First-principles data

Formula  Space group  Case  Theory  Remark  Result
bare Ru(0001) slab  -  reaction Ru(EtCp)(dmpd) → C14H19Ru* + H* (by C-H scission; Ru(EtCp)(dmpd) = (2,4-dimethylpentadienyl)(ethylcyclopentadienyl)ruthenium) at a full inhibitor layer of 3-hexyne (bound by hexyne → C6H9* + ½ H2; 3.2 per nm²), less one molecule per cell,, 1.57 nm² supercell  r²SCAN+rVV10  an unconfirmed saddle  atoms-in-molecules (AIM) charge of the reacting Ru atom at the transition state 0.10 e; atoms-in-molecules (AIM) charge of the reacting C atom at the transition state -0.31 e; atoms-in-molecules (AIM) charge of the reacting H atom at the transition state -0.04 e
the gas-phase reaction BMe3(NCMe) → BMe3 + MeCN  -  NCMe: acetonitrile  PBE0-D3(BJ)  -  initial-state B-N bond length for the ligand that is lost 1.594 angstrom; summed Wiberg-Mayer bond order to the departing ligand 0.73; relaxed bond stiffness (inverse compliance) of the bond being cleaved 132 N/m; Bader fragment charge of the leaving ligand before dissociation -0.03 e; bond snapping energy (electronic, unrelaxed fragments) 104 kJ/mol
isolated neutral B–Te diatomic system  -  zero of energy at infinitely separated atoms, lowest electronic state obtained  scalar-relativistic PBE0  not checked against measurements  pair potential V(r) at r = 1.6 Å -1.352 eV; pair potential V(r) at r = 1.8 Å -3.696 eV
one W atom on free-standing intact monolayer h-BN under 4% biaxial tension  -  -  RPBE on r²SCAN+rVV10 geometries  not checked against measurements; assumes that the spin changes freely  penetration barrier through the sheet from the landing site 3.22 eV
(111)-oriented silicon passivated with one hydrogen atom on each topmost atom  -  ordered monolayer of the alkene C8H8 (Si-H* + R-CH=CH2 → Si-CH2CH2R*, R = phenyl), packing density 5.21 molecules/nm², 2 per supercell  rev-vdW-DF2  -  avg. no. of bonds to substrate 1 per molecule; avg. bond length, adsorbate C to substrate Si 1.92 angstrom
alpha-aluminum oxide  -  calcium-hydrogen pair (Ca_Al–H_i), charge +2, C1 symmetry, local vibrational mode: the 2nd highest of 2, a bend or wag of H across its bond to O  r2SCAN  -  Δω_harm (H→D at the defect) -326.6 cm-1; harmonic H/D frequency ratio with the defect's H replaced by D 1.356
La substituting for Zr at the 180° domain wall on (010) in ferroelectric orthorhombic (Pca2_1) ZrO2  -  tetragonal mode in antiphase across the wall, in-register polar layers (Pbca-like), -1 charge state, defect position (0, 0, 0) in nonpolar parent cell units, one defect every 54 Å² of wall, wall motion via oxygen crossing the cation layer  r²SCAN+rVV10  not checked against measurements  activation energy for motion of an equal area of pristine domain wall 0.656 eV
gaseous Si(CF3)Cl2⁻  -  singlet, anion of: dichloro(trifluoromethyl)silicon  ωB97X-D3(BJ)  -  distance between the silicon and carbon atoms 1.999 angstrom; silicon–chlorine distance (centre to ligand) 2.176 angstrom; C-Si-Cl bond angle 94 degrees; angle subtended at Si by two Cl atoms 99 degrees
Mo  Im-3m  Mn on Mo's site at the ⟨100⟩ edge dislocation, Burgers vector ⟨100⟩, line along ⟨011⟩, glide plane (011), one defect per 8.9 Å of line  PBEsol  -  nearest-neighbor distance of Mn in the bulk 2.7 angstrom; Löwdin partial charge of Mn in bulk material 0.42 e; local magnetic moment of Mn in the bulk host (Hirshfeld partitioning) 2.05 μB
reduced-density amorphous InGaZnO4 (ρ = 4.75 g cm⁻³)  -  O atom (bonded to 1 In, 1 Ga and 2 Zn; 3.40 Å from the defect) at an O vacancy holding one H (charge +1; as H on metal; the missing O was bonded to 1 Ga and 2 Zn; nearest metals Ga at 1.8 Å, Zn at 2.1 Å, Zn at 2.8 Å, In at 3.1 Å and Ga at 3.7 Å)  r2SCAN  not checked against measurements; a learned potential made the glass; without the cell's charged background, about 0.2 eV higher per unit of positive charge; with the core hole its sign may differ  initial-state ΔBE(O 1s) vs. the O mean in the defect-free film 0.28 eV; O 1s binding energy shift in the initial-state approximation, relative to the same atom without the defect 0.07 eV
silicon carbodiimide nitride  Aea2  hydrogen substituting for nitrogen, Wyckoff 8b site, 1-fold coordinated by C, mean neighbour distance 1.21 Å  HSE06  a further charge may be stable; the carriers may be the host's own; a charge may not be stable  minimum stable charge q_min -2 e
gas-phase ligand exchange Rh(cod)Cp + Al(CH3)3 → Rh(CH3)(cod) + Al(CH3)2Cp  -  cod: 1,5-cyclooctadiene  r²SCAN-D4//ωB97X-D3(BJ)  not checked against measurements  enthalpy of reaction at 298 K 145.5 kJ/mol